Computed values

Formula & Symmetry & System & Functional & Remark & IP [eV] & observed \\
\hline
1T-HfSe2 & P-3m1, no. 164 & sheet, layer count 4 & HSE06@PBE & - & 5.86 & - \\
MnBi2S2Te2 & R3m, no. 160 & sheet, 1L nanosheet & rev-vdW-DF2 & doubtful & 4.65 & - \\
Ge2N2O & Imm2, no. 44 & (110)-oriented surface, 8.8 Å thick & PBE & - & 6.82 & - \\
In3P2As & Imm2, no. 44 & (010)-oriented surface, 12.6 Å thick & PW91 & - & 5.00 & - \\
vacancy-ordered double perovskite Cs2PbCl6 & - & (110)-oriented surface, 7.7 Å thick & PBE & - & 7.29 & - \\
HP3-SiS2 & - & (110)-oriented surface, 6.0 Å thick & PBE & - & 6.74 & - \\
monoclinic ZrO2 & P21/c, no. 14 & (001)-oriented surface, 7.8 Å thick & LDA & - & 7.48 & - \\
Ca4PAsI2 & C2/m, no. 12 & (010)-oriented surface, 4.4 Å thick & LDA & - & 3.89 & - \\
ZrPtSi & F-43m, no. 216 & (110)-oriented surface, 10.7 Å thick & PBE & - & 3.83 & - \\
ordered Ga0.5Al0.5P & - & (11-20) film, thickness ≈ 8 Å, indexed as {110} in the underlying cubic cell, As substituted for the outermost P & vdW-DF & - & 5.28 & - \\
BiSbSeTe2 & C2/m, no. 12 & sheet, layer count 2 & optB86b-vdW & - & 5.04 & - \\
Cs2PdI6 & I4/mmm, no. 139 & (100)-oriented surface, 8.9 Å thick & HSE06@PBE & - & 6.49 & - \\
InScNP & R3m, no. 160 & (11-20)-oriented surface, 7.5 Å thick & HSE06 & - & 5.28 & - \\
Si & - & (110)-oriented surface, 13.6 Å thick hydrogen-passivated film & rev-vdW-DF2 & - & 4.69 & - \\
In2NP & P3m1, no. 156 & (11-20)-oriented surface, 5.7 Å thick & LDA & - & 5.45 & - \\
orthorhombic MgSiN2 & Pna21, no. 33 & (010)-oriented surface, 13.0 Å thick & PBE & - & 5.47 & - \\
MgO & P42/mnm, no. 136 & (100)-oriented surface, 11.1 Å thick & AM05 & - & 5.19 & MgO (rock-salt, Fm-3m): ionisation energy = 6.7 eV ((100) face) \\
zinc blende Sn0.5Ge0.5 & - & (110)-oriented surface, 10.8 Å thick hydrogen-passivated film & r²SCAN & - & 4.55 & - \\
CaMg2Bi2 & P-3m1 & (11-20) surface, 7.1 Å film & HSE06@PBE & - & 4.43 & - \\
In5GaAs6 & Cm & (010) surface, 13.0 Å film & LDA & - & 4.98 & - \\
GaTe & R3m, no. 160 & sheet, layer count 3 & PBE+D3(BJ) & doubtful & 4.72 & GaTe (C2/m): ionisation energy = 4.95 eV \\
PbBr2 & Cmce, no. 64 & sheet, layer count 3 & HSE06@PBE & - & 7.40 & - \\
HfSeTe & - & sheet, in-plane strain εxx = εyy = +2.4% & r²SCAN & - & 5.18 & - \\
In2GaAlN4 & P3m1, no. 156 & (11-20)-oriented surface, 6.7 Å thick & PBE & - & 5.45 & - \\
cubic double perovskite Ba2YNbO6 & - & (110)-oriented surface, 5.9 Å thick & PBEsol & - & 5.07 & - \\
CaF2 & Fm-3m, no. 225 & (111)-oriented surface, 12.5 Å thick & PBEsol & - & 8.10 & CaF2 (Fm-3m): ionisation energy = 11.96 eV (printed as work function, counted from valence band top) \\
tetragonal HfO2 & - & (100)-oriented surface, 8.9 Å thick & r²SCAN & - & 5.33 & - \\
GaAl2As3 & Imm2, no. 44 & (100)-oriented surface, 10.2 Å thick & PBE+D3(BJ) & - & 5.19 & - \\
CuPt-ordered In0.5Ga0.5P & - & (11-20)-oriented surface, 8.1 Å thick & PBEsol & - & 5.30 & - \\
InSb3S3Te3 & - & sheet & PBE & doubtful & 5.48 & - \\
ordered Sn0.5Ge0.5Te & Cm, no. 8 & (010)-oriented surface, 4.3 Å thick & PBEsol & - & 4.42 & - \\
Sb2Te3 & R-3m, no. 166 & sheet, layer count 3 & LDA & - & 4.65 & - \\